Crystal	Space group	Functional	Result
orthorhombic EuY3	Imm2	DFT (r2SCAN)	number of 5d electrons per europium atom in filled states 1.8; occupied Eu 5d band center relative to the Fermi level -1.08 eV; number of 4f electrons per europium atom in filled states 6.8; occupied Eu 4f band center relative to the Fermi level -0.55 eV; number of 4d electrons per yttrium atom in filled states 1.9; occupied Y 4d band center relative to the Fermi level -0.92 eV
monoclinic K2Sn3Cl8	C2/m	r²SCAN+rVV10	number of 3p electrons per potassium atom in filled states 6.0; occupied K 3p band centre relative to the VBM -12.48 eV; number of 5s electrons per tin atom in filled states 1.9; occupied Sn 5s band centre relative to the VBM -4.45 eV; number of 5p electrons per tin atom in filled states 1.4; number of 3p electrons per chlorine atom in filled states 5.5
orthorhombic CuAu2Zn6	Immm	DFT (r2SCAN)	number of 3d electrons per copper atom in filled states 9.8; occupied Cu 3d band center relative to the Fermi level -3.22 eV; number of 5d electrons per gold atom in filled states 9.8; occupied Au 5d band center relative to the Fermi level -5.01 eV; number of 3d electrons per zinc atom in filled states 10; occupied Zn 3d band center relative to the Fermi level -7.53 eV
orthorhombic YSiO2N	Cmcm	DFT (r2SCAN)	number of 2p electrons per nitrogen atom in filled states 4.5; occupied N 2p band centre relative to the VBM -2.13 eV